Calculated properties

ScTaO4 (Pnc2), electrons; r²SCAN + SOC; maximum power factor divided by relaxation time at room temperature with a Seebeck coefficient magnitude of at least 100 μV/K: 7.5 ×10¹⁰ W/(m K² s)
Sr$_6$ScCrB$_6$O$_{18}$ (R$\bar{3}$); r²SCAN+U; one-dimensional r.m.s. amplitude of vibration of strontium atoms at 298 K: 0.081 Å; one-dimensional r.m.s. amplitude of vibration of scandium atoms at 298 K: 0.069 Å; one-dimensional r.m.s. amplitude of vibration of chromium atoms at 298 K: 0.063 Å; one-dimensional r.m.s. amplitude of vibration of boron atoms at 298 K: 0.074 Å; one-dimensional r.m.s. amplitude of vibration of oxygen atoms at 298 K: 0.086 Å
YbClF (P4/nmm), conduction electrons; r²SCAN + SOC (remark: The undoped crystal's own electrons and holes change the coefficient by 10 μV/K or more up to 10¹⁹ per cm³ at 600 K and up to 10²⁰ at 900 K, and the second set's often at heavier doping and lower temperature too. Those values hang on the gap, and on giving electrons and holes the same relaxation time. r2SCAN usually makes a gap too narrow. HSE06 gives these bands a gap of 2.61 eV); absolute Seebeck coefficient S(T = 600 K) at doping level N = 1e+18 cm⁻³: -326 μV/K; absolute Seebeck coefficient S(T = 600 K) at doping level N = 1e+19 cm⁻³: -299 μV/K; absolute Seebeck coefficient S(T = 600 K) at doping level N = 1e+20 cm⁻³: -165 μV/K; absolute Seebeck coefficient S(T = 600 K) at doping level N = 1e+21 cm⁻³: -53 μV/K
PtCuAsS$_2$ (Cmc2$_1$), conduction electrons; r²SCAN + SOC (remark: The undoped crystal's own electrons and holes change the coefficient by 10 μV/K or more up to 10²⁰ per cm³ at 300 K, up to 10²⁰ at 600 K and up to 10²¹ at 900 K, and the second set's often at heavier doping and lower temperature too. Those values hang on the overlap, and on giving electrons and holes the same relaxation time. r2SCAN can close a real gap. HSE06 gives these bands a gap of 0.43 eV); absolute Seebeck coefficient S(T = 900 K) at doping level N = 1e+18 cm⁻³: -42 μV/K; absolute Seebeck coefficient S(T = 900 K) at doping level N = 1e+19 cm⁻³: -46 μV/K; absolute Seebeck coefficient S(T = 900 K) at doping level N = 1e+20 cm⁻³: -75 μV/K; absolute Seebeck coefficient S(T = 900 K) at doping level N = 1e+21 cm⁻³: -128 μV/K
CsLi(NH2)2 (P6222), holes; r²SCAN + SOC (remark: The holes are so heavy that they may hop rather than move in bands, which the calculation assumes); absolute Seebeck coefficient S(T = 600 K) at doping level N = 1e+18 cm⁻³: 792 μV/K; absolute Seebeck coefficient S(T = 600 K) at doping level N = 1e+19 cm⁻³: 594 μV/K; absolute Seebeck coefficient S(T = 600 K) at doping level N = 1e+20 cm⁻³: 395 μV/K; absolute Seebeck coefficient S(T = 600 K) at doping level N = 1e+21 cm⁻³: 190 μV/K
Bi2Te2S (R3m); r²SCAN+rVV10; one-dimensional r.m.s. amplitude of vibration of bismuth atoms at 298 K: 0.118 Å; one-dimensional r.m.s. amplitude of vibration of tellurium atoms at 298 K: 0.106 Å; one-dimensional r.m.s. amplitude of vibration of sulfur atoms at 298 K: 0.113 Å
La$_4$N$_2$TeSe$_2$ (C2/m); HSE; high-frequency dielectric constant ε$_∞$: 6.34; optical refractive index: 2.52; Δn: 0.125; optical reflectivity at photon energies below E$_g$: 0.186; electronic polarizability α$_e$: 39.0 Å³ per formula unit
RbPt2S3 (R-3m); r²SCAN; wavenumber of the most intense infrared band: 322 1/cm; intensity of the strongest infrared line: 308 km/mol; total IR intensity: 417 km/mol; maximum polar-mode LO frequency ω$_{LO}$: 333 1/cm
Ca$_2$GeSe$_3$ (Immm), conduction electrons; r²SCAN + SOC; absolute Seebeck coefficient S(T = 300 K) at doping level N = 1e+18 cm⁻³: -502 μV/K; absolute Seebeck coefficient S(T = 300 K) at doping level N = 1e+19 cm⁻³: -306 μV/K; absolute Seebeck coefficient S(T = 300 K) at doping level N = 1e+20 cm⁻³: -122 μV/K; absolute Seebeck coefficient S(T = 300 K) at doping level N = 1e+21 cm⁻³: -35 μV/K
Bi$_2$Ba$_5$O$_2$ (P4/mmm); r²SCAN+rVV10; per cent change in a-axis length for a unit-cell volume change of 1 per cent: 0.31; % change in c per 1% change in cell volume: 0.37
In$_2$Ba$_2$O$_5$ (C2/c); r²SCAN; In–O nearest-neighbor distance: 2.08 Å; Ba–O nearest-neighbor distance: 2.65 Å
Sc$_4$SbTe$_3$ (I4/mmm); r²SCAN; median phonon energy weighted by contribution to the resistivity at 77 K: 13 meV